When CH3CHCH3 adsorbed on Si-terminated NiSi2(111) is calculated with rev-vdW-DF2, the shortest bond from adsorbate C to surface Si is 1.93 Å and the C-C bond length within the adsorbate is 1.53 Å.

When a C atom (in C9H15Pt; bonded to 3 C and Pt) of the adsorbed product of the step Pt(MeCp)Me3 → C9H15Pt* + H* (Pt(MeCp)Me3 dissociates at a C-H bond of the ring's methyl) on Ir(111), with a quarter layer of O in fcc hollows (2×2) (coverage 0.98 per nm²) is calculated with RPBE ΔSCF on r2SCAN+rVV10 geometries (remark: its lab check passed, but had no case like this; the product may have lower forms), the core-level C 1s binding energy (from the Fermi level, calibrated to one measured line) is 284.54 eV.

When Ga–O bond cleavage in Ga(OH)2(H2O)-OGa(OH)2(H2O) (a cluster model of Ga2O3) by aqueous NH2OH attacking through its O atom (extra explicit H2O: 3, etchant: 1 mol/L, path: alternative to lowest found, mechanism: metal binds incoming group first) is calculated with PBE0-D3(BJ)/SMD//B3LYP-D4 (remark: this method missed its lab check; the metal has fewer neighbors than in many solids, so may react far more easily than its film; the metal may hold too few waters; ωB97M-V's barriers on metals are below measured ones; forms with a further bridge, which can be much lower, were left out), the Gibbs energy barrier at 25 °C (largest rise from the reactants or any minimum reached first) is 44.2 kJ/mol.

When the Cu(111) / Ir(111) heterojunction, both fcc (bottom layer named first, 16:13 surface-cell coincidence, residual strain ≤ 1.6%, close-packed rows at 14° to those of the preceding crystal) is calculated with r²SCAN (remark: an idealized interface), the net Bader charge per area of the lower Cu is 1.7 e/nm² and the net Bader charge per area of the upper Ir is -1.7 e/nm².

When gas-phase Ta(SiH3)Cl4 fragmenting into Ta(SiH3)Cl3 and atomic chlorine is calculated with PBE0-D3(BJ)//ωB97X-D3(BJ) (remark: not checked against measurements), the bond dissociation energy at 0 K is 3.88 eV.

When a Ga atom (bonded to 4 O at 1.79 to 1.95 Å; 6.1 Å from the defect's centre; 1.1 Å into the amorphous In3GaZn2O8 from the interface) at an O vacancy with added H (charge +3; 0.3 Å into the amorphous HfO2 from the interface) in a stack of amorphous In3GaZn2O8 capped with amorphous HfO2 is calculated with HSE06 ΔSCF (remark: atoms' shifts narrowly missed their lab check; one small model of the interface; includes a wider rearrangement of the stack; atoms move off their sites; the passivant doesn't stay bonded at the defect), the core-level Ga 2p binding-energy shift (relative to the mean line inside the amorphous In3GaZn2O8 without the defect) is 0.55 eV.

We ran r2SCAN+rVV10//rev-vdW-DF2 on the reaction H2* + O* → OH* + H* on Mo(321) (remark: not checked against measurements) and found that its reaction energy (each species adsorbed separately) is -0.37 eV.

When a Si atom (bonded to 4 O at 1.57 to 1.66 Å; bonded to the added O; 3.2 Å into the amorphous SiO2 from the interface) at a Si dangling bond (backed by three O) with added O (charge -1; 3.0 Å into the amorphous SiO2 from the interface) in a stack of SiO2 on Si(001) is calculated with r2SCAN ΔSCF on HSE06 geometries (remark: atoms' shifts narrowly missed their lab check; one small model of the interface; a bond of the stack has broken; the frozen core made Si's shifts 12% too large in test molecules; includes this model's interface dipole), the core-level Si 2p binding-energy shift (relative to the mean line inside the Si without the defect) is 2.62 eV.

We ran r2SCAN+rVV10 on 4-atom Al cluster on H-passivated Si(111) with one H per surface Si atom (energetically best arrangement flat on the substrate) (remark: the flat form may be barely stable, or a saddle; the flat form isn't level) and found that its shortest Al-Al distance within the cluster is 2.46 Å, its shortest distance to a surface H atom is 1.72 Å, its net Hirshfeld spin moment on the cluster is 0.0 μB and its adhesion energy against the free cluster frozen in this shape (positive if bound) is 1.22 eV.

We ran LAK on r2SCAN geometries on an O atom (neighbours Ga at 1.85 Å (which has 4 O), Ga at 1.99 Å (5 O), In at 2.24 Å (6 O), In at 2.47 Å (6 O); 2.54 Å from the defect) at an O vacancy (charge +2; the missing O was bonded to 1 In and 2 Ga; nearest metals Ga at 2.1 Å, In at 2.4 Å, Ga at 2.5 Å, Ga at 3.2 Å and Ga at 3.4 Å) in amorphous In-Ga-Zn-O (In:Ga:Zn = 1:2:1) (remark: such values missed their lab check; a learned potential made the glass) and found that its quadrupole coupling C_Q of ¹⁷O is 3.64 MHz and its field-gradient asymmetry η is 0.56.

When gadolinium-doped Hf0.5Zr0.5O2 in the polar Pca2_1 phase, Gd on 6.25% of cation sites with compensating V_O on 1.56% of O sites ((111) film, +3% biaxial strain, Hf15Zr15Gd2O63 SQS cell, homogeneous polarization switching via Pbcm with O crossing the cation planes) is calculated with r2SCAN+rVV10 (remark: 4f levels left out), the volume per cation site (at the transition state) is 34.55 Å³ and the calculated band gap (at the transition state) is 3.96 eV.

When the rock-salt TiN(001) / Al-terminated θ-CuAl2(110) junction (bottom layer named first, 12:5 surface-cell coincidence, residual strain ≤ 2.2%, close-packed rows at 16° to those of the preceding crystal) is calculated with LAK + Landauer transport (remark: the same calculation in r2SCAN missed its lab check on sharp joins of pure metals; an idealized interface; may not be converged; a lower structure may exist), the specific resistance is 2.05 fΩ m², the mean electron reflection probability (incident from the lower TiN) is 71.1 %, the mean electron reflection probability (incident from the upper CuAl2) is 62.9 % and the Landauer conductance per area is 0.3275 ×10¹⁵ S/m².